Calculated properties

| compound | symmetry | system | functional | remark | result |
|---|---|---|---|---|---|
| HfZrSe₂Te₂ | P2/m | - | DFT (PBE) | - | near-Fermi-level density of states (DOS, window half-width ≈ 0.2 eV) 0.210 states/eV per atom |
| HfNbCrN₃(112̄0) surface | P3m1 | film thickness 6.3 Å | DFT (PBE) | doubtful | near-Fermi-level density of states (DOS, window half-width ≈ 0.2 eV) 0.724 states/eV per atom |
| TiNiSi₂(100) surface | Pmn2₁ | film thickness 3.8 Å | DFT (PBEsol) | - | near-Fermi-level density of states (DOS, window half-width ≈ 0.2 eV) 0.577 states/eV per atom |
| orthorhombic copper germanium selenide(010) surface | - | film thickness 17.8 Å | DFT (PBEsol) | doubtful | near-Fermi-level density of states (DOS, window half-width ≈ 0.2 eV) 0.165 states/eV per atom |
| CoNiSi₂(001) surface | P2₁ | film thickness 8.9 Å | DFT (PBEsol) | - | near-Fermi-level density of states (DOS, window half-width ≈ 0.2 eV) 0.493 states/eV per atom |
| Ni₃Sn₂Sb₂(001) surface | C2/m | film thickness 5.1 Å | r2SCAN meta-GGA | - | near-Fermi-level density of states (DOS, window half-width ≈ 0.2 eV) 0.515 states/eV per atom |
| hexagonal close-packed potassium(0001) surface | - | film thickness 15.6 Å | PBE+D3(BJ) | - | near-Fermi-level density of states (DOS, window half-width ≈ 0.2 eV) 0.824 states/eV per atom |
| Ra (radium) | - | (110) film, t ≈ 11 Å, outermost Ra atoms replaced with Mo | r2SCAN meta-GGA | - | near-Fermi-level density of states (DOS, window half-width ≈ 0.2 eV) 0.687 states/eV per atom; spin polarization P close to the Fermi level -76.52 %; maximum spin magnetic moment on a single atom 3.944 μ_B |